Simulation summary

MACE-MPA-0 (machine-learned potential) predicts that K2AgAuSe2 (Amm2) has a Voigt–Reuss–Hill shear modulus of 13.60 GPa, a VRH-averaged elastic modulus E of 35.26 GPa, a Poisson's ratio from the Hill-averaged bulk and shear moduli of 0.296, a polycrystalline longitudinal sound velocity of 3.008 km s⁻¹, a transverse wave speed c_T in a polycrystalline solid of 1.619 km s⁻¹ and a θ_D from elastic constants of 175.4 K.
PET-OMAD-S (machine-learned potential) predicts that monoclinic Ag6ZnGa5 (C2/m) has a ΔH_f of -0.04 eV per atom.
hybrid DFT (HSE06) predicts that In substituting for Ge (next to 4 Cu and 4 V) in ZrVCu2Ge4 (P4mm) (1 in 16) has a substitution energy E_sub of 0.61 eV.
hybrid DFT (HSE06) gives orthorhombic Nb13Au3 (Pmmm) a density of states within about 0.4 eV of the Fermi energy of 0.829 states/eV per atom.
DFT-LDA predicts that the (101) surface plane of tetragonal Sc5AuAl4 (P4/mmm) (9.9 Å film) (remark: doubtful: it includes the strain energy of another functional's geometry) has a surface energy of 1.71 J/m^2.
r²SCAN+rVV10 predicts that Si replacing Ni (Si_Ni) (site 1 of 2) in T′-La4Ni3O8 (1 in 6) has a density of states within about 0.4 eV of the Fermi energy of 0.095 states/eV per atom, a spin polarization ratio near the Fermi energy of -0.53 %, a M_tot per cell of 5.368 μB and a largest on-site spin moment of 1.273 μB.
HSE06+D3 gives triclinic HfZrTi2S8 (P-1) an avg. distance from Hf to its 6 NNs of 2.514 Å.
DFT (r2SCAN) predicts that a neutral Pd-on-Cr antisite defect (Pd_Cr) in tetragonal CrPd6Sn (P4/mmm) (32-atom cell) has a density of states within about 0.4 eV of the Fermi energy of 0.933 states/eV per atom, a spin polarization ratio near the Fermi energy of 25.76 %, a M_tot per cell of 10.3 μB and a largest on-site spin moment of 3.527 μB.
OFR2 predicts that K replacing Ba (K_Ba) (12-fold site) in rhombohedral Ba8Sr6Ir (R-3) (1 in 16) (remark: doubtful: it includes the strain energy of another functional's geometry) has a substitution energy E_sub of 0.23 eV.
r²SCAN+D3(BJ) gives an atomically thin sheet of rhombohedral ZrTe2 (R-3m) (4 layers) a calculated bandgap of 0.00 eV.
BEEF-vdW predicts that Au substituting for Ni (next to 2 Ni and 10 Pt) in Pt13Ni3 (Amm2) (1 in 6) has a density of states within about 0.4 eV of the Fermi energy of 1.417 states/eV per atom, a spin polarization ratio near the Fermi energy of -24.26 %, a M_tot per cell of 10.76 μB and a largest on-site spin moment of 0.880 μB.
hybrid DFT (HSE06) predicts that a neutral Te interstitial in CdZnSeTe (I212121) (32-atom cell, from the pure elements) has a formation energy of 2.02 eV.
DFT (PBEsol) gives a neutral Al-on-C antisite defect (Al_C) (site 1 of 3) in rhombohedral HfTi5AlC3 (R3m) (40-atom cell, from the pure elements) a formation energy of 5.55 eV.
DFT (r2SCAN) predicts that a neutral Si vacancy defect (Vac_Si) in tetragonal HfSn2SiO8 (I-4m2) (48-atom cell, from the pure elements) has a formation energy of 13.56 eV.
GW (G0W0 from r²SCAN) gives KGaCr2O8 (C2/m) a calculated largest gap near E_F of 4.857 eV and a calculated HOMO-LUMO gap of 4.857 eV.
DFT (PBEsol) gives a neutral Mg interstitial in Mg2HgZnTe4 (Pm) (32-atom cell, from the pure elements) a formation energy of -0.44 eV.
DFT (r2SCAN) predicts that the (100) surface plane of tetragonal YTi2Al4 (I4/mmm) (10.3 Å film) has a WF of 4.45 eV.
DFT (r2SCAN) predicts that rhombohedral Mo2AlC (R3m) has a density of states within about 0.4 eV of the Fermi energy of 0.563 states/eV per atom.
PET-OMat-S (machine-learned potential) gives a neutral C vacancy defect (Vac_C) (site 3 of 6) in orthorhombic Nb2W3MoC6 (Pmm2) (48-atom cell, from the pure elements) a formation energy of 2.65 eV.
DFT (r2SCAN) gives Sn replacing Sb (Sn_Sb) (site 1 of 2) in orthorhombic In6NPSb4 (Pmm2) (1 in 8) a density of states within about 0.4 eV of the Fermi energy of 0.160 states/eV per atom.
hybrid DFT (HSE06) gives monoclinic MnPtRhPd6 (Cm) (remark: not the ground state) a density of states within about 0.4 eV of the Fermi energy of 0.470 states/eV per atom, a spin polarization ratio near the Fermi energy of -47.69 % and a largest on-site spin moment of 4.371 μB.
MEAM (force field) gives the (001) surface plane of orthorhombic NiAl3 (Pnma) (4.8 Å film) a surface energy of 0.83 J/m^2.
DFT (r2SCAN) gives a neutral Ca vacancy defect (Vac_Ca) in tetragonal CaRh2GaGe (I4mm) (25-atom cell) a density of states within about 0.4 eV of the Fermi energy of 0.398 states/eV per atom.
DFT (PBEsol) predicts that YSbS3 (P21/m) has a bulk modulus B_0 of 64 GPa.
PET-OMat-S (machine-learned potential) gives CsKCd2P2 (C2/m) a mean atomic volume of 31.3 Å^3/atom.
r²SCAN+SOC predicts that ZrIrCu (Cmcm) (remark: doubtful: it includes the strain energy of another functional's geometry) has a ΔH_f of -0.65 eV per atom.
optB88-vdW gives a neutral Al-on-Ru antisite defect (Al_Ru) (next to 8 Al) in tetragonal TiRu3Al2 (P4/mmm) (24-atom cell, from the pure elements) (remark: doubtful: it includes the strain energy of another functional's geometry) a formation energy of 0.33 eV.
r²SCAN+rVV10 gives the (100) surface plane of tetragonal LaRhNiSnAs (P4/nmm) (4.3 Å film) a surface energy of 1.23 J/m^2.
r²SCAN+SOC gives Cl replacing Se (Cl_Se) in rhombohedral PtBi2Se (R-3m) (1 in 7) (remark: doubtful: it includes the strain energy of another functional's geometry) a substitution energy E_sub of -1.05 eV.
DFT (PBEsol) gives orthorhombic Lu2Te3 (Fddd) a mean atomic volume of 31.6 Å^3/atom.
PET-OMat-S (machine-learned potential) gives CoMgIn3 (Pm-3m) a mean atomic volume of 24.8 Å^3/atom.
HSE06+D3(BJ) predicts that trigonal WVS2Se2 (P3m1) has a density of states within about 0.4 eV of the Fermi energy of 0.072 states/eV per atom, a spin polarization ratio near the Fermi energy of 33.94 % and a largest on-site spin moment of 1.141 μB.